When orthorhombic Cs2Se3 (space group No. 36) is calculated with r2SCAN, the hole mass (harmonic mean over directions) is 2.455 m_e.
We ran PBE+D4 on trigonal AlGa2In3P6 (space group No. 157) (+1% biaxial strain in the (0001) plane) and found that its hole mass (harmonic mean over directions) is 0.234 m_e.
When InSc2AlO6 (space group R3) (+1.5% biaxial strain in the (0001) plane) is calculated with LDA, the hole mass (harmonic mean over directions) is 1.272 m_e, the energy relative to the unstrained cell is 6.008 meV/atom and the mean in-plane stress, positive in tension is 5.948 GPa.
We ran LDA on monoclinic ordered Sn0.5Si0.5O2 (space group No. 12) (+1% biaxial strain in the (100) plane) (remark: doubtful) and found that its hole mass (harmonic mean over directions) is 2.394 m_e.
We ran AM05 on matlockite (ClFPb) (at 6 GPa) and found that its hole mass (harmonic mean over directions) is 0.830 m_e.
When cubic Ge2O6TaY (space group No. 225) is calculated with PBEsol (remark: doubtful), the hole mass (harmonic mean over directions) is 1.713 m_e.
We ran PBEsol on monoclinic BaO6SrTi2 (space group No. 6) (-0.8% biaxial strain in the (100) plane) (remark: doubtful) and found that its hole mass (harmonic mean over directions) is 1.138 m_e.
We ran r2SCAN on tetragonal Na4S4Sn (space group No. 114) (+2% uniaxial strain along [110], other dimensions held) and found that its hole mass (harmonic mean over directions) is 1.151 m_e.
When an ultrathin sheet of F2HfP2Zr is calculated with PBEsol (remark: doubtful), the hole mass (harmonic mean over directions) is 0.544 m_e.
We ran PBEsol on an ultrathin sheet of Cl2InSe2Y (on the lattice of YInTe2Cl2) and found that its hole mass (harmonic mean over directions) is 2.812 m_e.
We ran r2SCAN on NaLi3H8N4 (space group C2) (at 1.5 GPa) (remark: doubtful) and found that its hole mass (harmonic mean over directions) is 2.978 m_e.
We ran PBE+D4 on cubic AlLaO3 (-2% biaxial strain in the (111) plane) (remark: doubtful) and found that its hole mass (harmonic mean over directions) is 0.909 m_e.
When cubic F3In (space group No. 221) (on the lattice of ScF3) is calculated with LDA (remark: doubtful), the hole mass (harmonic mean over directions) is 0.832 m_e.
When trigonal Ge2O5Sc2 (space group No. 164) is calculated with LDA (remark: doubtful), the hole mass (harmonic mean over directions) is 1.835 m_e.
We ran PBEsol on trigonal S2Zr (space group No. 164) and found that its hole mass (harmonic mean over directions) is 0.597 m_e.
We ran optB88-vdW on elpasolite Cl6Cs2LaNa (remark: doubtful) and found that its hole mass (harmonic mean over directions) is 1.973 m_e.
When rhombohedral Al8C4OS3 (space group No. 160) (+1.5% biaxial strain in the (0001) plane, other dimensions held) is calculated with PBEsol (remark: doubtful), the hole mass (harmonic mean over directions) is 0.455 m_e.
We ran PBEsol on rhombohedral CdPbSSe (space group No. 160) and found that its hole mass (harmonic mean over directions) is 0.535 m_e.
When tetragonal B12GePb (space group No. 123) is calculated with LDA (remark: doubtful), the hole mass (harmonic mean over directions) is 0.402 m_e.
We ran r2SCAN+D3(BJ) on trigonal Au3O2Rb (space group No. 164) and found that its hole mass (harmonic mean over directions) is 0.655 m_e.
We ran PBE on rutile MgF2 (space group P42/mnm) (+1.6% uniaxial strain along [110], other dimensions held) and found that its hole mass (harmonic mean over directions) is 3.128 m_e, its energy relative to the unstrained cell is 1.263 meV/atom and its uniaxial stress, positive in tension is 2.912 GPa.
When alumotantite (AlO4Ta) (-1% biaxial strain in the (100) plane) is calculated with PBE (remark: doubtful: the k-points may have missed a band edge, or a crossing of bands), the hole mass (harmonic mean over directions) is 1.512 m_e.
When orthorhombic ordered Ga0.8Al0.2As (space group No. 44) (-2.25% uniaxial strain along [100], other dimensions held) is calculated with PBEsol, the hole mass (harmonic mean over directions) is 0.111 m_e and the uniaxial stress, positive in tension is -3.194 GPa.
We ran revPBE on an ultrathin sheet of ordered AlSe0.5S0.5 (+1.5% biaxial strain in its plane) (remark: doubtful) and found that its hole mass (harmonic mean over directions) is 2.523 m_e.